{"formula": "Ta3Mo3B4", "sg": "Amm2", "xc": "r²SCAN", "colour CIELAB (L*)": 77, "colour CIELAB (a*)": 1, "colour CIELAB (b*)": -2, "colour CIELAB (C*)": 2}
{"formula": "HfZr9Sn2", "sg": "P4/mmm", "xc": "r²SCAN", "colour CIELAB (L*)": 79, "colour CIELAB (a*)": 0.00, "colour CIELAB (b*)": 3, "colour CIELAB (C*)": 3}
{"formula": "Ta3Cr2Ru", "sg": "P4/mmm", "xc": "r²SCAN", "colour CIELAB (L*)": 80, "colour CIELAB (a*)": -1, "colour CIELAB (b*)": 0.00, "colour CIELAB (C*)": 1}
{"formula": "Sc5CS4", "sg": "I4/m", "xc": "r²SCAN", "colour CIELAB (L*)": 46, "colour CIELAB (a*)": 10, "colour CIELAB (b*)": -16, "colour CIELAB (C*)": 19}
{"formula": "Co2GeS4", "sg": "Fd-3m", "xc": "r²SCAN", "colour CIELAB (L*)": 67, "colour CIELAB (a*)": 4, "colour CIELAB (b*)": 8, "colour CIELAB (C*)": 9}
{"formula": "Cu2Si2As3P", "sg": "C2", "xc": "r²SCAN", "colour CIELAB (L*)": 50, "colour CIELAB (a*)": 6, "colour CIELAB (b*)": -21, "colour CIELAB (C*)": 22}
{"formula": "Rh3CaGeSi", "sg": "P-6m2", "xc": "r²SCAN", "colour CIELAB (L*)": 84, "colour CIELAB (a*)": -5, "colour CIELAB (b*)": 13, "colour CIELAB (C*)": 14}
{"formula": "TmNiAl", "sg": "P-62m", "xc": "r²SCAN", "colour CIELAB (L*)": 78, "colour CIELAB (a*)": -4, "colour CIELAB (b*)": -1, "colour CIELAB (C*)": 4}
{"formula": "IrPdZnGa", "sg": "F-43m", "xc": "r²SCAN", "colour CIELAB (L*)": 77, "colour CIELAB (a*)": -4, "colour CIELAB (b*)": 5, "colour CIELAB (C*)": 7}
{"formula": "SnPbSr2Li4", "sg": "Pmm2", "xc": "r²SCAN", "colour CIELAB (L*)": 79, "colour CIELAB (a*)": 1, "colour CIELAB (b*)": 2, "colour CIELAB (C*)": 2}
{"formula": "Sr4Pt3Ge", "sg": "Pmm2", "xc": "r²SCAN", "colour CIELAB (L*)": 71, "colour CIELAB (a*)": -4, "colour CIELAB (b*)": 1, "colour CIELAB (C*)": 4}
{"formula": "Ca2Ni4GaP3", "sg": "P-4m2", "xc": "r²SCAN", "colour CIELAB (L*)": 74, "colour CIELAB (a*)": -1, "colour CIELAB (b*)": 12, "colour CIELAB (C*)": 12}